Computed values

Task: estimate the rev-vdW-DF2 result for O2 adsorbed on Rh(111) with an O precoverage of 11.9 nm⁻² (surface cell area 1.01 nm²).
Answer: minimum bond length from adsorbed-species oxygen to surface rhodium 1.99 Å and intra-adsorbate O–O bond length 1.38 Å